DFT results

Compound & System & Functional & Remark & Magnitude of the difference between its faces' vacuum levels [eV] \\
\hline
unsupported 5-cation-layer Hf0.5Zr0.5O2 (111) slab cleaved from the monoclinic P21/c phase & alternately stacked Hf and Zr planes, NH replacing O at a coverage of 2 per 49 Å² cell on each face & r2SCAN on r2SCAN+rVV10 geometries & not checked against measurements; sensitive to the arrangement of H & 0.02 \\
unsupported 5-cation-layer HfO2 (111) slab cleaved from the monoclinic P21/c phase & H2O adsorbed on both faces, 2 per 49 Å² on each & PBEsol on r2SCAN+rVV10 geometries & not checked against measurements; sensitive to the arrangement of H & 0.00 \\